| formula | symmetry | theory | result |
|---|---|---|---|
| LiNbMoO6 | R3 | r2SCAN meta-GGA | hydrostatic charge constant (dh) 9.7 pC/N; lowest eigenvalue of the piezoelectric strain tensor d_3jk (field along polar axis 3) 0.4 pC/N; maximum shear piezoelectric coefficient 299.6 pC/N; largest squared coupling factor of the thickness-shear mode 79.4 % |
| Th2RuZn | Amm2, orthorhombic | r2SCAN meta-GGA | formation energy per atom -0.37 eV/atom |
| Rb2TlIBr2 | P-3m1, trigonal | DD-RSH-CAM with spin-orbit coupling | computed band gap 4.51 eV |
| TiSi2-type RuAl2 | - | r2SCAN meta-GGA | net spin moment 0.00 μB per atom |